At the r2SCAN+rVV10 with HSE06 band edges level, a Pm3̄m ScPt₃(100)/R3̄c alumina(0001) Schottky contact, coincidence cell 2 (remark: this method failed a lab check: a barrier's change between two metals on one substrate) shows an n-type barrier height of 4.38 eV and a p-type barrier height of 3.82 eV.